With hybrid DFT (HSE06), we obtain for Ga on As's site next to Si on As's site in zinc-blende GaAs (F-43m) (charge 0, spin 1/2, about C1 symmetry, nucleus: As with 4 Ga at 2.46 to 2.48 Å, 3.82 Å from the atom with the most spin) (remark: sensitive to the k-mesh) an eQV_zz/h at the ⁷⁵As nucleus of 27.2 MHz, a η_EFG of 0.36, a net spin within the atom's Voronoi cell of 0.038 electrons, a s contribution to the site's PAW-sphere spin magnetisation of 0.001 electrons, a local p-channel spin population (PAW-sphere projection) of 0.020 electrons and a d-orbital spin population in the atom's PAW sphere of 0.001 electrons.